{"compound": "triclinic ordered NaGaAs0.75P0.25", "space_group": "#1", "method": "EV93", "hole conductivity effective mass (directional harmonic mean) [m0]": 0.575}
{"compound": "monoclinic NaLa2TaO6", "space_group": "#14", "system": "(100) biaxial strain, ε∥ = +2.4%, ε⊥ = 0", "method": "r2SCAN", "hole conductivity effective mass (directional harmonic mean) [m0]": 3.212, "strain energy Es [meV/atom]": 11.62, "direction-averaged in-plane stress σip (positive for tension) [GPa]": 5.566}
{"compound": "C8H9NOTe", "space_group": "P-1", "system": "at 1.5 GPa", "method": "HSE06+D3(BJ)", "remark": "doubtful", "hole conductivity effective mass (directional harmonic mean) [m0]": 2.633}
{"compound": "triclinic S", "space_group": "#2", "system": "1 GPa", "method": "PBEsol+D3", "hole conductivity effective mass (directional harmonic mean) [m0]": 2.332}
{"compound": "tetragonal Rb2VSeCl5", "space_group": "#107", "method": "LDA", "remark": "doubtful", "hole conductivity effective mass (directional harmonic mean) [m0]": 1.746}
{"compound": "rhombohedral NaNCO", "space_group": "#160", "system": "+2.4% (0001) biaxial strain", "method": "TASK", "hole conductivity effective mass (directional harmonic mean) [m0]": 3.020}
{"compound": "monoclinic ordered Ga0.125Al0.875P0.25As0.75", "space_group": "#6", "system": "-2% (100) biaxial strain", "method": "LDA", "hole conductivity effective mass (directional harmonic mean) [m0]": 0.255}
{"compound": "orthorhombic Cl", "space_group": "#64", "system": "3 GPa", "method": "TASK", "remark": "doubtful", "hole conductivity effective mass (directional harmonic mean) [m0]": 1.314}
{"compound": "monoclinic ScAgV2O7", "space_group": "#5", "method": "PBEsol", "hole conductivity effective mass (directional harmonic mean) [m0]": 2.282}
{"compound": "trigonal ordered Mg0.5Cd0.25Zn0.25S", "space_group": "#156", "method": "PBEsol", "hole conductivity effective mass (directional harmonic mean) [m0]": 0.619}
{"compound": "tetragonal ordered Cd0.5Zn0.5Te", "space_group": "#115", "system": "+1% [110] uniaxial strain", "method": "PBEsol", "hole conductivity effective mass (directional harmonic mean) [m0]": 0.161, "median photon energy of the optical transitions [eV]": 4.098, "strain energy Es [meV/atom]": 0.272, "tension-positive uniaxial stress [GPa]": 0.320}
{"compound": "triclinic CdBiAsO5", "space_group": "#2", "method": "r2SCAN", "remark": "doubtful", "hole conductivity effective mass (directional harmonic mean) [m0]": 2.579}
{"compound": "monoclinic C4H7I2NS2", "space_group": "#9", "system": "2.5 GPa", "method": "mBJ", "remark": "doubtful", "hole conductivity effective mass (directional harmonic mean) [m0]": 3.324}
{"compound": "Ba4AsI5", "space_group": "Immm", "method": "PBEsol", "remark": "doubtful", "hole conductivity effective mass (directional harmonic mean) [m0]": 2.233}
{"compound": "half-Heusler TiNiGe", "method": "HLE16", "hole conductivity effective mass (directional harmonic mean) [m0]": 1.076}
{"compound": "triclinic HfZrPdS6", "space_group": "#1", "system": "-2% (010) biaxial strain", "method": "rev-vdW-DF2", "remark": "doubtful", "hole conductivity effective mass (directional harmonic mean) [m0]": 1.039}
{"compound": "KClF6", "space_group": "R-3m", "system": "+0.8% biaxial strain in the (11-20) plane", "method": "SCAN", "remark": "doubtful", "hole conductivity effective mass (directional harmonic mean) [m0]": 4.798}
{"compound": "trigonal CdZn5Se4Te2", "space_group": "#157", "system": "-0.8% (0001) biaxial strain", "method": "r2SCAN", "hole conductivity effective mass (directional harmonic mean) [m0]": 0.296, "strain energy Es [meV/atom]": 1.354, "direction-averaged in-plane stress σip (positive for tension) [GPa]": -0.958}
{"compound": "tetragonal ordered AcY2O4I0.5Br0.5", "space_group": "#139", "system": "constrained to the Ac2La4O8IBr lattice", "method": "r2SCAN", "hole conductivity effective mass (directional harmonic mean) [m0]": 1.487}
{"compound": "Al3GaP4S12Se4", "space_group": "P1", "system": "-1% biaxial strain in the (001) plane", "method": "PBEsol", "hole conductivity effective mass (directional harmonic mean) [m0]": 0.765, "strain energy Es [meV/atom]": 0.812, "direction-averaged in-plane stress σip (positive for tension) [GPa]": -0.517}
{"compound": "rhombohedral Mg2HfGeO6", "space_group": "#146", "method": "PBEsol", "remark": "doubtful", "hole conductivity effective mass (directional harmonic mean) [m0]": 1.660}
{"compound": "monoclinic Sn2BiScSe2S3", "space_group": "#8", "system": "(001) biaxial strain, ε∥ = +3.6%, ε⊥ = 0", "method": "PBEsol", "hole conductivity effective mass (directional harmonic mean) [m0]": 0.311, "strain energy Es [meV/atom]": 22.02, "direction-averaged in-plane stress σip (positive for tension) [GPa]": 3.503}
{"compound": "tetragonal ordered AlP0.4As0.6", "space_group": "#119", "method": "mBJ", "hole conductivity effective mass (directional harmonic mean) [m0]": 0.391}
{"compound": "monoclinic KLiCdSe2", "space_group": "#12", "method": "LDA", "hole conductivity effective mass (directional harmonic mean) [m0]": 0.524}
{"compound": "zinc-blende BeSe", "space_group": "F-43m", "method": "r2SCAN", "hole conductivity effective mass (directional harmonic mean) [m0]": 0.369}
{"compound": "tetragonal MgB2O4", "space_group": "#87", "method": "PBEsol", "remark": "doubtful", "hole conductivity effective mass (directional harmonic mean) [m0]": 4.788}
{"compound": "orthorhombic AlBN2", "space_group": "#25", "system": "8 GPa", "method": "r²SCAN+rVV10", "hole conductivity effective mass (directional harmonic mean) [m0]": 1.213}
{"compound": "Zn2LaBiO6", "space_group": "R-3", "system": "+1.8% shear strain between [11-20] and [1-100]", "method": "PBEsol", "remark": "doubtful", "hole conductivity effective mass (directional harmonic mean) [m0]": 1.490}
{"compound": "trigonal SiP2O6F2", "space_group": "#147", "system": "+1.5% (0001) biaxial strain", "method": "LDA", "remark": "doubtful", "hole conductivity effective mass (directional harmonic mean) [m0]": 2.634}
{"compound": "BaSrGeS4", "space_group": "P21/m", "system": "-0.8% uniaxial strain along [100]", "method": "r2SCAN", "hole conductivity effective mass (directional harmonic mean) [m0]": 0.729, "strain energy Es [meV/atom]": 0.245, "tension-positive uniaxial stress [GPa]": -0.313}
{"compound": "orthorhombic C2H3P5O2", "space_group": "#19", "method": "rVV10", "hole conductivity effective mass (directional harmonic mean) [m0]": 2.060, "isotropic shear modulus μ (Hill approximation) [GPa]": 3.97, "Young's modulus (Voigt–Reuss–Hill average) [GPa]": 10.68, "isotropic Poisson ratio (VRH)": 0.344}
{"compound": "C14H4S12", "space_group": "P-1", "system": "+1.2% biaxial strain in the (010) plane", "method": "r²SCAN+D3(BJ)", "hole conductivity effective mass (directional harmonic mean) [m0]": 1.452, "strain energy Es [meV/atom]": 0.975, "direction-averaged in-plane stress σip (positive for tension) [GPa]": 0.407}